Relaxed structures from a DFT study of the reaction O-AlMeCl* + H → O-AlCl(CH2)* + H2 (hydrogen abstraction by a radical; following O-H* + AlMe2Cl → O-AlMeCl* + CH4; the grafted Al is bonded to one O and one OH of the surface) on α-cristobalite SiO2(101) with 4.9 single silanols per nm²

They can include metastable forms, forms that only their symmetry keeps from distorting, and reference structures, such as a clean host or a free molecule. Many lattices were held, and may come from another functional. Learned potentials proposed many of the starting structures, and made any amorphous part.

A slab (1 Al, 1 C, 1 Cl, 17 H, 64 O and 32 Si atoms, net moment 1 μB), relaxed in r2SCAN+rVV10 with the first 40 atoms held:
116
Lattice="12.8567 0 0 -2.0524 12.6918 0 0 0 25" pbc="T T F"
H 7.08 2.814 6
H 3.353 5.987 6
H -0.375 9.16 6
H 8.755 12.333 6
H 1.73 0.184 6.474
H 10.859 3.357 6.474
H 7.132 6.53 6.474
H 3.405 9.703 6.474
O 5.86 1.102 7.332
O 2.133 4.275 7.332
O 11.262 7.448 7.332
O 7.535 10.621 7.332
Si 6.589 2.542 7.355
Si 2.862 5.715 7.355
Si -0.866 8.888 7.355
Si 8.264 12.061 7.355
Si 2.254 0.295 7.843
O 9.267 0.518 7.774
Si 11.383 3.467 7.843
O 5.539 3.691 7.774
Si 7.656 6.64 7.843
O 1.812 6.864 7.774
Si 3.929 9.813 7.843
O 10.941 10.037 7.774
O 0 2.816 7.898
O 9.129 5.989 7.898
O 5.402 9.162 7.898
O 1.675 12.335 7.898
Si 5.232 0.017 8.345
O 2.383 1.84 8.29
Si 1.505 3.19 8.345
O 11.512 5.013 8.29
Si 10.634 6.363 8.345
O 7.785 8.186 8.29
Si 6.907 9.536 8.345
O 4.058 11.358 8.29
O 7.806 2.577 8.414
O 4.078 5.75 8.414
O 0.351 8.923 8.414
O 9.481 12.096 8.414
Si 9.106 1.719 8.856
O 10.408 2.674 8.867
Si 5.378 4.895 8.856
O 6.682 5.849 8.865
Si 1.65 8.064 8.85
O 2.953 9.021 8.865
Si 10.783 11.237 8.857
O -0.776 12.198 8.864
O 5.215 0.663 9.827
O 1.509 3.843 9.816
O 10.643 7.005 9.824
O 6.952 10.189 9.815
O 1.452 7.46 10.334
O 8.911 1.148 10.362
O 5.188 4.353 10.368
O 10.615 10.655 10.356
O 0.033 2.2 11.24
O 9.183 5.349 11.249
O 5.443 8.527 11.181
Si 6.25 9.929 11.232
Si 4.517 0.457 11.269
Si 0.817 3.62 11.251
Si 9.962 6.773 11.264
O 1.659 11.749 11.266
O 5.218 11.142 11.531
O 3.559 1.7 11.628
O -0.203 4.834 11.564
O 8.939 7.984 11.585
Si 9.375 1.36 11.903
Si 5.64 4.58 11.91
Si 1.908 7.716 11.867
Si 11.063 10.884 11.902
O 3.384 7.117 12.137
O 10.846 0.771 12.175
O 7.106 3.965 12.175
O 2.032 9.289 12.178
O -0.334 10.283 12.218
O -1.694 12.459 12.242
O 9.451 2.921 12.292
O 5.767 6.149 12.293
O 5.72 0.449 12.371
Si 12.402 1.151 12.387
O 1.974 3.67 12.374
Si 8.658 4.324 12.401
O 11.116 6.811 12.398
Si 4.924 7.521 12.354
O 7.377 9.96 12.389
Si 1.226 10.675 12.424
Si 4.982 12.273 12.648
Si -0.416 5.942 12.732
Si 8.713 9.104 12.739
O 8.319 0.53 12.834
Si 3.296 2.826 12.776
O 0.856 6.939 12.822
O 9.973 10.111 12.824
O 4.574 3.818 12.854
O -0.2 1.83 13.844
O 5.157 8.305 13.776
O 1.63 11.276 13.842
O 8.91 5.017 13.853
O 4.58 11.401 14.042
O -0.764 5.208 14.143
H 4.958 10.499 14.095
H 0.712 1.792 14.174
O 2.889 2.171 14.194
H 9.819 4.969 14.187
H 6.032 8.187 14.174
O 8.354 8.383 14.154
H -0.341 4.362 14.332
H 8.748 7.521 14.334
H 3.539 1.667 14.719
Al 2.89 11.378 15.021
Cl 5.026 0.652 15.883
H 2.659 8.919 16.064
C 3.117 9.896 16.216
H 3.671 9.939 17.153

A slab (1 Al, 1 C, 1 Cl, 17 H, 64 O and 32 Si atoms, net moment 1 μB), relaxed in r2SCAN+rVV10 with the first 40 atoms held:
116
Lattice="12.8567 0 0 -2.0524 12.6918 0 0 0 25" pbc="T T F"
H 7.08 2.814 6
H 3.353 5.987 6
H -0.375 9.16 6
H 8.755 12.333 6
H 1.73 0.184 6.474
H 10.859 3.357 6.474
H 7.132 6.53 6.474
H 3.405 9.703 6.474
O 5.86 1.102 7.332
O 2.133 4.275 7.332
O 11.262 7.448 7.332
O 7.535 10.621 7.332
Si 6.589 2.542 7.355
Si 2.862 5.715 7.355
Si -0.866 8.888 7.355
Si 8.264 12.061 7.355
Si 2.254 0.294 7.843
O 9.266 0.518 7.774
Si 11.383 3.467 7.843
O 5.539 3.691 7.774
Si 7.656 6.64 7.843
O 1.812 6.864 7.774
Si 3.929 9.813 7.843
O 10.942 10.037 7.774
O 0 2.816 7.898
O 9.129 5.989 7.898
O 5.402 9.162 7.898
O 1.675 12.335 7.898
Si 5.232 0.017 8.345
O 2.383 1.84 8.29
Si 1.505 3.19 8.345
O 11.512 5.013 8.29
Si 10.634 6.363 8.345
O 7.785 8.186 8.29
Si 6.907 9.536 8.345
O 4.058 11.358 8.29
O 7.806 2.577 8.414
O 4.078 5.75 8.414
O 0.351 8.923 8.414
O 9.48 12.096 8.414
Si 9.106 1.718 8.857
O 10.408 2.674 8.868
Si 5.378 4.895 8.857
O 6.682 5.849 8.865
Si 1.65 8.064 8.851
O 2.953 9.021 8.865
Si 10.783 11.237 8.857
O -0.776 12.198 8.864
O 5.218 0.665 9.827
O 1.51 3.845 9.815
O 10.644 7.005 9.825
O 6.956 10.193 9.814
O 1.457 7.464 10.337
O 8.913 1.147 10.363
O 5.19 4.354 10.369
O 10.614 10.655 10.356
O 0.027 2.211 11.243
O 5.442 8.533 11.177
Si 6.25 9.934 11.229
Si 4.519 0.462 11.268
Si 0.817 3.627 11.25
O 9.179 5.358 11.255
Si 9.962 6.779 11.264
O 1.655 11.758 11.264
O 5.22 11.149 11.526
O 3.565 1.709 11.627
O -0.197 4.847 11.563
O 8.944 7.995 11.582
Si 9.376 1.364 11.905
Si 5.64 4.585 11.911
Si 1.91 7.727 11.87
Si 11.062 10.891 11.9
O 3.386 7.13 12.149
O 10.846 0.777 12.183
O 7.105 3.971 12.183
O 2.033 9.301 12.176
O -0.336 10.288 12.217
O -1.693 12.467 12.232
O 9.45 2.926 12.288
O 5.767 6.156 12.288
O 5.72 0.448 12.372
Si 12.402 1.158 12.389
O 1.974 3.675 12.374
Si 8.658 4.329 12.405
O 11.115 6.818 12.399
Si 4.927 7.53 12.353
O 7.376 9.965 12.388
Si 1.223 10.685 12.423
Si 4.984 12.275 12.648
Si -0.413 5.952 12.732
Si 8.715 9.113 12.736
O 8.318 0.533 12.836
Si 3.297 2.833 12.775
O 0.856 6.953 12.825
O 9.972 10.122 12.825
O 4.572 3.828 12.856
O -0.191 1.828 13.847
O 5.174 8.318 13.771
O 1.623 11.287 13.842
O 8.916 5.016 13.859
O 4.585 11.392 14.036
O -0.761 5.217 14.143
O 8.352 8.391 14.15
H 4.943 10.48 14.069
H 0.725 1.794 14.168
O 2.888 2.176 14.193
H 9.828 4.971 14.185
H 6.057 8.206 14.156
H -0.325 4.38 14.34
H 8.761 7.538 14.342
H 3.54 1.673 14.715
Al 2.894 11.387 15.008
Cl 5.056 0.667 15.854
H 2.461 9.036 16.219
C 3.123 9.901 16.195
H 3.907 9.821 16.948
